First-principles data

At the PBEsol level, Fe3Ni3C (Pbcm) shows a formation energy per atom of 0.09 eV/atom.
According to r2SCAN+U, PrEuTiO4 (Pna21) has a formation energy per atom of -3.36 eV/atom.
According to r2SCAN+D4, Bi2As2Se3 (R-3m) has a formation energy per atom of -0.24 eV/atom.
According to r²SCAN, Zr3Si (I-4) (spin polarization neglected) has a formation energy per atom of -0.57 eV/atom. Measurements on Zr3Si (P42/n) find a formation enthalpy of -52 kcal/mol, or -0.564 eV/atom (single crystal, 298.15 K).